First-principles data

r2SCAN gives the (010) surface of Mg2Rh3In [Cmmm] (13.2 Å film) a density of states within about 0.2 eV of the Fermi level of 0.495 states/eV per atom. HSE06 gives the (11-20) surface of Hf2ZnN [R-3m] (6.4 Å film) a density of states within about 0.2 eV of the Fermi level of 0.520 states/eV per atom. BLYP predicts that the (010) surface of RhNiCu2 [C2/m] (5.1 Å film) has a density of states within about 0.2 eV of the Fermi level of 1.352 states/eV per atom, a spin polarisation near the Fermi level of -53.08 % and a largest spin moment on one atom of 0.590 μB. r2SCAN+SOC predicts that an orthorhombic CuLa3(1 0 0) slab [#44] (5.4 Å film) (remark: doubtful) has a density of states within about 0.2 eV of the Fermi level of 1.457 states/eV per atom. optB88-vdW predicts that an orthorhombic SnRu6Hf5(0 0 1) slab [#71] (20.4 Å film) has a density of states within about 0.2 eV of the Fermi level of 0.390 states/eV per atom. r2SCAN gives a tetragonal RhCaN(1 1 0) slab [#123] (10.1 Å film) a density of states within about 0.2 eV of the Fermi level of 0.380 states/eV per atom. r2SCAN predicts that the (100) surface of Mn2Zr2CGe2 [I4/mmm] (9.5 Å film) has a density of states within about 0.2 eV of the Fermi level of 0.504 states/eV per atom, a spin polarisation near the Fermi level of -14.08 % and a largest spin moment on one atom of 3.733 μB. optB86b-vdW+SOC gives the (10-10) surface of UPt3 [P63/mmc] (9.8 Å film) a density of states within about 0.2 eV of the Fermi level of 1.702 states/eV per atom, a largest spin moment on one atom of 1.089 μB and a largest orbital moment on one atom, in size of 1.702 μB. HSE06 gives a trigonal Zn2Ni3Ti(10-10) slab [#164] (7.1 Å film) a density of states within about 0.2 eV of the Fermi level of 0.467 states/eV per atom. LDA predicts that a (100)-cut slab of Hf2Si (about 10 Å thick) has a density of states within about 0.2 eV of the Fermi level of 0.713 states/eV per atom. mBEEF predicts that a trigonal PdPtSrO6(11-20) slab [#149] (7.8 Å film) has a density of states within about 0.2 eV of the Fermi level of 0.961 states/eV per atom. vdW-DF2 gives a monoclinic Ag2Te2Se(1 0 0) slab [#12] (6.9 Å film) a density of states within about 0.2 eV of the Fermi level of 0.655 states/eV per atom. optB86b-vdW gives tetragonal Al2CuNiLa [#129] a density of states within about 0.2 eV of the Fermi level of 0.869 states/eV per atom. HSE06 predicts that the (010) surface of VHf2NbC4 [C2/m] (6.3 Å film) has a density of states within about 0.2 eV of the Fermi level of 0.227 states/eV per atom. PBEsol predicts that a tetragonal SnHf8(1 1 0) slab [#139] (13.4 Å film) has a density of states within about 0.2 eV of the Fermi level of 1.466 states/eV per atom. r2SCAN gives a tetragonal AlV8(1 1 0) slab [#139] (18.9 Å film) a density of states within about 0.2 eV of the Fermi level of 1.378 states/eV per atom. HSE06 predicts that a (10-10)-cut slab of Zn2Cu3Mg (about 11 Å thick, with Ni for the outermost Cu) has a density of states within about 0.2 eV of the Fermi level of 0.285 states/eV per atom. r2SCAN+rVV10 predicts that the (110) surface of WCr8 [I4/mmm] (6.1 Å film) has a density of states within about 0.2 eV of the Fermi level of 1.066 states/eV per atom. r2SCAN predicts that AuAg4 [I4/m] has a density of states within about 0.2 eV of the Fermi level of 0.250 states/eV per atom. HISS+SOC gives a tetragonal Al4NiLa2Ge2(1 0 0) slab [#139] (4.2 Å film) a density of states within about 0.2 eV of the Fermi level of 0.433 states/eV per atom. r2SCAN+SOC predicts that a tetragonal Y3PSb2(1 1 0) slab [#139] (11.9 Å film) has a density of states within about 0.2 eV of the Fermi level of 0.074 states/eV per atom. HSE06 gives a rhombohedral ZnNiCaSr(11-20) slab [#160] (8.3 Å film) (remark: doubtful) a density of states within about 0.2 eV of the Fermi level of 0.413 states/eV per atom. r2SCAN gives a trigonal CuNiCo4(11-20) slab [#156] (7.4 Å film) a density of states within about 0.2 eV of the Fermi level of 0.808 states/eV per atom, a spin polarisation near the Fermi level of -58.75 % and a largest spin moment on one atom of 2.114 μB. r2SCAN predicts that the (10-10) surface of Hf6AlAs2 [P-62m] (12.5 Å film) has a density of states within about 0.2 eV of the Fermi level of 0.801 states/eV per atom. PBEsol gives cubic InZnAgPd [#216] a density of states within about 0.2 eV of the Fermi level of 0.280 states/eV per atom, a mean Fermi velocity of 12.44 10⁵ m/s, a shear modulus (Hill average) of 20.93 GPa, a Young's modulus (Hill average) of 59.51 GPa, an elastic constant C11 of 132.2 GPa and an elastic constant C12 of 123.0 GPa. PBEsol gives a (110)-cut slab of BiRu2Sc (about 9 Å thick, with Os for the outermost Ru) a density of states within about 0.2 eV of the Fermi level of 0.838 states/eV per atom. HSE12s predicts that the (101) surface of ZrV2Ga4 [I4/mmm] (8.0 Å film) has a density of states within about 0.2 eV of the Fermi level of 0.470 states/eV per atom. HISS gives an orthorhombic Ga5Ge(0 1 0) slab [#65] (17.9 Å film) a density of states within about 0.2 eV of the Fermi level of 0.322 states/eV per atom. TASK predicts that rhombohedral ordered Ca2AgIn0.5Ga0.5 [#166] has a density of states within about 0.2 eV of the Fermi level of 0.543 states/eV per atom. HSE06 predicts that the (001) surface of AuAl8 [I4/mmm] (8.0 Å film) has a density of states within about 0.2 eV of the Fermi level of 0.358 states/eV per atom. HSE12s predicts that a hexagonal Cu5Si(10-10) slab [#189] (11.4 Å film) has a density of states within about 0.2 eV of the Fermi level of 0.268 states/eV per atom. r2SCAN+SOC gives a monoclinic Zr3Se4(0 0 1) slab [#12] (11.8 Å film) a density of states within about 0.2 eV of the Fermi level of 0.293 states/eV per atom.